Computed values

According to r2SCAN+rVV10, monoclinic Be2Ga5AlI12 in #4 has a crystallographic density D_x of 4.43 g/cm³, an energy relative to competing phases of 48 meV per atom and a cohesion energy of 2.69 eV atom⁻¹.

According to r²SCAN, orthorhombic CsTeF5 in #62 has a crystallographic density D_x of 4.45 g/cm³, an energy relative to competing phases of 26 meV per atom and a cohesion energy of 3.61 eV atom⁻¹. Experimentally, CsTeF5 (Pnma) has a density of 4.12 g/cm³ (orthorhombic, single crystal, measured density).

According to r²SCAN, tetragonal CuAlI4 in #82 has a crystallographic density D_x of 4.37 g/cm³, an energy relative to competing phases of -24 meV per atom and a cohesion energy of 2.69 eV atom⁻¹.

At the r2SCAN+D4 level, orthorhombic Y2MoTe3O12 in #62 shows a crystallographic density D_x of 5.59 g/cm³ and an energy relative to competing phases of -23 meV per atom.

At the r2SCAN+rVV10 level, cubic Ba3Se2F2 in #199 shows a crystallographic density D_x of 5.31 g/cm³, an energy relative to competing phases of 346 meV per atom and a cohesion energy of 4.81 eV atom⁻¹.

At the r2SCAN+rVV10 level, hexagonal TaSb in #187 shows a crystallographic density D_x of 12.09 g/cm³, an energy relative to competing phases of 221 meV per atom, a cohesion energy of 5.56 eV atom⁻¹ and a density of states at the Fermi level of 0.14 per eV per atom.

According to r2SCAN+rVV10, LiMgCl3 in R-3 has a crystallographic density D_x of 2.32 g/cm³ and a cohesion energy of 3.65 eV atom⁻¹.

At the r²SCAN level, AcGaGe in P-6m2 shows a crystallographic density D_x of 8.03 g/cm³, a cohesion energy of 4.17 eV atom⁻¹ and a density of states at the Fermi level of 0.331 per eV per atom.

According to r2SCAN+rVV10, orthorhombic KAgCa2Cl6 in #63 has a crystallographic density D_x of 2.75 g/cm³ and a cohesion energy of 3.90 eV atom⁻¹.

According to r²SCAN, La2Ni2In in Cmmm has a crystallographic density D_x of 7.33 g/cm³, an energy relative to competing phases of -12 meV per atom, a cohesion energy of 4.37 eV atom⁻¹ and a density of states at the Fermi level of 0.65 per eV per atom.

According to r2SCAN+D4, orthorhombic ordered GeSe0.5S0.5 in #26 has a crystallographic density D_x of 4.70 g/cm³ and an energy relative to competing phases of 23 meV per atom.

According to r²SCAN, tetragonal SmZnPO in #129 has a crystallographic density D_x of 6.40 g/cm³ and an energy relative to competing phases of 28 meV per atom.

According to r2SCAN+rVV10, SrBe2S3 in Cmcm has a crystallographic density D_x of 3.01 g/cm³ and a cohesion energy of 4.70 eV atom⁻¹.

According to r²SCAN, hexagonal Zr5Ga4 in #193 has a crystallographic density D_x of 6.99 g/cm³, an energy relative to competing phases of 51 meV per atom, a cohesion energy of 5.04 eV atom⁻¹ and a density of states at the Fermi level of 0.95 per eV per atom.

At the r2SCAN+rVV10 level, La3Th2C3 in R-3m shows a crystallographic density D_x of 7.61 g/cm³, a cohesion energy of 6.33 eV atom⁻¹ and a density of states at the Fermi level of 0.55 per eV per atom.

According to r2SCAN+rVV10, matlockite-type PbBrF has a crystallographic density D_x of 7.71 g/cm³, an energy relative to competing phases of -44 meV per atom and a cohesion energy of 3.68 eV atom⁻¹.

At the rev-vdW-DF2 level, rhombohedral Ac2BiI2 in #166 shows a crystallographic density D_x of 7.06 g/cm³, an energy relative to competing phases of 9 meV per atom and a density of states at the Fermi level of 0.37 per eV per atom.

According to PBE, orthorhombic ScAsTe in #63 has a crystallographic density D_x of 5.17 g/cm³, an energy relative to competing phases of 44 meV per atom, a cohesion energy of 4.12 eV atom⁻¹ and a density of states at the Fermi level of 0.33 per eV per atom.

At the PBE level, orthorhombic KPt in #63 shows a crystallographic density D_x of 5.97 g/cm³, an energy relative to competing phases of 104 meV per atom, a cohesion energy of 3.24 eV atom⁻¹ and a density of states at the Fermi level of 0.66 per eV per atom.

At the r2SCAN+rVV10 level, trigonal CaPb2F6 in #147 shows a crystallographic density D_x of 7.13 g/cm³, an energy relative to competing phases of 41 meV per atom and a cohesion energy of 4.64 eV atom⁻¹.

At the r2SCAN+D4 level, trigonal TiTeSe in #156 shows a crystallographic density D_x of 5.61 g/cm³, an energy relative to competing phases of -8 meV per atom and a density of states at the Fermi level of 0.33 per eV per atom. Measurements on TiTeSe (CdI2 type, P-3m1) find a density of 5.79 g/cm³ (X-ray diffraction).

At the r2SCAN+rVV10 level, tetragonal U2N2ICl in #99 shows a crystallographic density D_x of 8.85 g/cm³, an energy relative to competing phases of 19 meV per atom, a cohesion energy of 5.90 eV atom⁻¹ and a density of states at the Fermi level of 0.26 per eV per atom.

According to PBE, cubic ScZr3 in #221 has a crystallographic density D_x of 5.69 g/cm³, an energy relative to competing phases of 55 meV per atom, a cohesion energy of 5.65 eV atom⁻¹ and a density of states at the Fermi level of 1.55 per eV per atom.

At the r²SCAN level, cubic Au2Pb in #227 shows a crystallographic density D_x of 15.35 g/cm³, an energy relative to competing phases of 14 meV per atom, a cohesion energy of 3.28 eV atom⁻¹ and a density of states at the Fermi level of 0.18 per eV per atom.